Calculated properties

| formula | space group | method | result |
|---|---|---|---|
| Cs2NaCrI6 | No. 164 | DFT-r2SCAN | calculated density 4.20 g cm⁻³; E_hull (compound itself excluded from the hull) 10 meV/atom; cohesive energy (E_coh) 2.63 eV per atom |
| LiCaCrF6 | P-31c | r2SCAN+U | formation energy from the elements -3.51 eV per atom |
| VMnCo2 | No. 225 | DFT-PBE | calculated density 7.82 g cm⁻³; E_hull (compound itself excluded from the hull) 64 meV/atom; cohesive energy (E_coh) 4.94 eV per atom; DOS at EF 0.95 per eV per atom |
| Rb2HfF6 | P-3m1 | r2SCAN+rVV10 | calculated band-gap energy 8.18 eV |